Calculations on L12 PtCu3 with HSE06 yield a density of states within about 0.4 eV of the Fermi energy of 0.272 states/eV per atom.